Computed values

formula  space group  system  method  remark  E<sub>vac</sub> − E<sub>CBM</sub> [eV]
orthorhombic SnGe<sub>2</sub>Se<sub>2</sub>Te (110) surface  Cmc2<sub>1</sub>, orthorhombic  5.7 Å thick film  TPSS  -  3.47
rhombohedral AlCrF<sub>6</sub> (11-20) surface  R-3, rhombohedral  7.4 Å thick film  r²SCAN  -  6.18
tetragonal Cd<sub>2</sub>SSe (110) surface  I-42d, tetragonal  8.4 Å thick film  MS-B86bl  -  3.95
cubic SnCaF<sub>6</sub> (001) surface  Fm-3m, cubic  4.2 Å thick film  DFT-LDA  -  3.83
monoclinic SnNaF<sub>2</sub>Cl (110) surface  P2<sub>1</sub>/m, monoclinic  10.0 Å thick film  vdW-DF3-opt2  -  2.47
monoclinic TiZrSe<sub>4</sub>  C2/m, monoclinic  two-dimensional (2D) nanosheet, 1L  HSE06+D3(BJ)  doubtful: this k-mesh is coarse for a metal  5.22
AlSiO<sub>3</sub>  -  (10-10)-cut slab, approximately 8 Å thick, indexed in the ordered unit cell, with Se on the outermost O sites  N12-SX  -  2.11
Ga2SSeTe(010) surface  Cm  7.8-Å-thick slab  r2SCAN+D3(BJ)-ATM+SOC  -  3.78
monoclinic AuNaI<sub>3</sub> (100) surface  C2/m, monoclinic  11.0 Å thick film  rVV10  -  5.18
SnSi6C  Cm  (010) surface, 5.5 Å film  TM  -  4.76
monoclinic Sn<sub>2</sub>Ti<sub>2</sub>ZrS<sub>10</sub>  C2/m, monoclinic  two-dimensional (2D) nanosheet, 2L  r2SCAN+rVV10  -  5.91
monoclinic TlNa<sub>2</sub>As (010) surface  P2<sub>1</sub>/m, monoclinic  9.1 Å thick film  r2SCAN+D4  -  2.89
monoclinic BiCa<sub>2</sub>F (100) surface  P2<sub>1</sub>/c, monoclinic  8.8 Å thick film  r²SCAN  -  1.95
triclinic WLiNa<sub>3</sub>O<sub>5</sub> (010) surface  P-1, triclinic  11.4 Å thick film  N12-SX  -  1.15
hexagonal AlIn<sub>3</sub>O<sub>6</sub> (11-20) surface  P-6m2, hexagonal  3.4 Å thick film  HSE  -  4.35
rhombohedral PtY<sub>2</sub>Te (11-20) surface  R3m, rhombohedral  6.2 Å thick film  MVS  -  3.09
LaLi<sub>3</sub>As<sub>2</sub>  -  (10-10)-cut slab, approx. thickness 11 Å, Cu instead of the outermost Li  MS-PBEl  -  4.33
orthorhombic Ag<sub>2</sub>ClBr (010) surface  Fmm2, orthorhombic  11.8 Å thick film  HSEsol  -  4.00
trigonal Cs<sub>3</sub>ClBr<sub>2</sub> (10-10) surface  P-3m1, trigonal  17.4 Å thick film  r²SCAN  doubtful: two programs disagree under PBEsol  0.54
trigonal AsSeCl  P3m1, trigonal  two-dimensional (2D) nanosheet, 2L  DFT-LDA  doubtful  4.22
NbSe2Br2  C2/m  sheet, 1 layer  r2SCAN+D3(BJ)-ATM  -  4.12
monoclinic Sr<sub>5</sub>BaO<sub>6</sub> (010) surface  C2/m, monoclinic  16.5 Å thick film  HSE  -  1.10
Cs2PbCl2At2  I4/mmm  (100) surface, 11.3 Å film  DFT-LDA  -  3.27
In<sub>4</sub>Te<sub>3</sub>S  -  two-dimensional (2D) nanosheet  GAM  doubtful  4.21